DFT results

| compound | system | functional | remark | log10 of the uptake rate on W(110) over that on H-terminated SiC (150 °C) | log10 of the uptake rate on W(110) over that on H-terminated SiC (250 °C) | log10 of the uptake rate on W(110) over that on H-terminated SiC (350 °C) |
|---|---|---|---|---|---|---|
| bare W(110) versus 4H-SiC(0001), with one H on each top Si atom | initial uptake of tetrakis(dimethylamido)hafnium after the inhibitor aniline (100 Pa; a full layer wherever it stays), under 10 Pa of precursor | transition-state theory on r2SCAN+rVV10 (no better than guessing on published processes) | this method missed its lab check on sticking probabilities; first steps on ideal surfaces, not a film's selectivity; this approach missed its lab check on selectivity; uptake on H-terminated SiC is rough; uptake on W(110) is rough | 10.7 | 8.4 | 6.8 |